Simulation summary

crystal & symmetry & system & method & result \\
\hline
Mn4Co8Ga3Ge & R-3m & - & r²SCAN & shear modulus G 106 GPa; Young's modulus 269 GPa \\
tetragonal FeNb2B2 (310) & P4/mbm & - & r²SCAN & surface formation energy 3.2 J/m² \\
HgPt3O6 & Cmmm & - & HSE & calculated Eg^dir 1.14 eV \\
orthorhombic BiPbSe2Br & Pnma & - & HSE & total magnetic moment per atom 0.0 μB/atom \\
half-Heusler NiTiSb (100) & - & - & r²SCAN & vacuum work function 4.0 eV \\
NaCdVO4 & Cmcm & - & r²SCAN & bulk elastic modulus 91 GPa \\
trigonal GdLiBr & P-3m1 & - & r²SCAN+rVV10 & area-normalized exfoliation energy 14.3 meV Å⁻²; ionisation energy of a free-standing layer 3.941 eV; isolated-layer net areal moment density m/A 0 μB per nm²; calculated Eg(monolayer) − Eg(bulk) 0.00 eV; ΔE_vac across an isolated layer 0.00 eV \\
orthorhombic ZnCd2S3 (010) & Imm2 & - & r²SCAN & surface formation energy 0.5 J/m² \\
rhombohedral CaSrO2 & R-3m & without spin polarization & r²SCAN+rVV10 & bulk elastic modulus 107 GPa \\
PdP2 & C2/c & (10-1) surface & r²SCAN & surface formation energy 1.3 J/m² \\
tetragonal TaLa4N5 & I4 & - & r²SCAN & bulk elastic modulus 123 GPa \\
monoclinic IrInO4 & P2_1/c & - & r²SCAN & formation energy per atom -1.2 eV per atom \\